DFT results

formula	symmetry	functional	result
C16H15AgClN3	P-1	r²SCAN+rVV10	nearest-neighbour bond length d(C–H) 1.08 angstrom; shortest N–N distance 1.31 angstrom; nearest-neighbour bond length d(C–N) 1.34 angstrom; shortest C–C distance 1.38 angstrom; nearest-neighbour bond length d(Ag–C) 2.07 angstrom; nearest-neighbour bond length d(Ag–Cl) 2.36 angstrom
FrHgPuSe3	Cmcm	r²SCAN+rVV10	nearest-neighbour bond length d(Hg–Se) 2.60 angstrom; nearest-neighbour bond length d(Pu–Se) 2.95 angstrom; nearest-neighbour bond length d(Fr–Se) 3.66 angstrom
Y5Ru2	C2/c	r2SCAN	nearest-neighbour bond length d(Y–Ru) 2.72 angstrom
ZrAlSi	Cmcm	r2SCAN	nearest-neighbour bond length d(Al–Si) 2.58 angstrom; nearest-neighbour bond length d(Zr–Si) 2.71 angstrom
Pd2CuGe4	R-3m	r2SCAN	nearest-neighbour bond length d(Pd–Ge) 2.51 angstrom; nearest-neighbour bond length d(Cu–Ge) 2.55 angstrom
Sr2YNbO6	C2/m	r2SCAN	nearest-neighbour bond length d(Nb–O) 2.00 angstrom; nearest-neighbour bond length d(Y–O) 2.23 angstrom; nearest-neighbour bond length d(Sr–O) 2.50 angstrom
Hf3Co2Cu3	P-62m	r2SCAN	nearest-neighbour bond length d(Hf–Co) 2.56 angstrom; shortest Cu–Cu distance 2.58 angstrom
Ba2GeBi2	P2_1/c	r²SCAN+rVV10	shortest Ge–Ge distance 2.45 angstrom; nearest-neighbour bond length d(Ge–Bi) 2.70 angstrom; nearest-neighbour bond length d(Ba–Ge) 3.50 angstrom; nearest-neighbour bond length d(Ba–Bi) 3.53 angstrom
KCdPu2Br8	P2/m	r²SCAN+rVV10	nearest-neighbour bond length d(Cd–Br) 2.74 angstrom; nearest-neighbour bond length d(Pu–Br) 2.92 angstrom; nearest-neighbour bond length d(K–Br) 3.15 angstrom
O2F	Cm	r²SCAN+rVV10	shortest O–O distance 1.17 angstrom; nearest-neighbour bond length d(O–F) 1.73 angstrom
Sc2RhAg	P4/mmm	r2SCAN	nearest-neighbour bond length d(Sc–Ag) 2.87 angstrom; nearest-neighbour bond length d(Sc–Rh) 2.87 angstrom
BaPdH2Cl8	P-1	r²SCAN+rVV10	nearest-neighbour bond length d(H–Cl) 1.33 angstrom; nearest-neighbour bond length d(Pd–Cl) 2.32 angstrom; nearest-neighbour bond length d(Ba–Cl) 3.18 angstrom